{"formula": "Cd2AsPO6", "case": "nanosheet", "xc": "PBEsol", "remark": "doubtful", "E_vac − E_VBM [eV]": 7.40}